zinc-blende InP in F-43m, vacancy of In next to a vacancy of P, charge -1, spin 1/2, about C3v symmetry, nucleus: P with 3 In at 2.51 to 2.53 Å, 4.83 Å from the atom with the most spin, mean of 3 alike by PBEsol on HSE06 geometries (remark: this charge is never the stable one; the isotropic part lacks core polarization; in a test radical the isotropic part was over 25% off the all-electron value) -> ³¹P Fermi contact hyperfine constant 0.49 MHz, dipolar ³¹P hyperfine coupling T (A∥ = A_iso + 2T) 0.98 MHz
beta-Si3N4, P at the Si position adjacent to a N vacancy defect, charge -1, spin 1/2, on the N site with 3 Si at a mean 1.74 Å, about C1 symmetry, nucleus: P with 3 N at 1.74 to 1.78 Å, part of the defect and with the most spin by PBEsol on HSE06 geometries (remark: this charge is never the stable one; the isotropic part lacks core polarization; in a test radical the isotropic part was over 25% off the all-electron value) -> ³¹P Fermi contact hyperfine constant -109 MHz, dipolar ³¹P hyperfine coupling T (A∥ = A_iso + 2T) 47.3 MHz
zinc-blende GaP, gallium–phosphorus divacancy, charge -3, spin 1/2, about Cs symmetry, nucleus: P with 4 Ga at 2.35 to 2.41 Å, 2.41 Å from the atom with the most spin by r2SCAN on HSE06 geometries (remark: the isotropic part lacks core polarization) -> ³¹P Fermi contact hyperfine constant 154 MHz, dipolar ³¹P hyperfine coupling T (A∥ = A_iso + 2T) 14.2 MHz
quartz (SiO2) in P3221, F at the O position adjacent to P at the Si position, charge +1, spin 1/2, about C1 symmetry, nucleus: P with 3 O at 1.53 to 1.55 Å, part of the defect and with the most spin by DD-PBE0 on HSE06 geometries (remark: this charge is never the stable one; the isotropic part lacks core polarization) -> ³¹P Fermi contact hyperfine constant 2978 MHz, dipolar ³¹P hyperfine coupling T (A∥ = A_iso + 2T) 196 MHz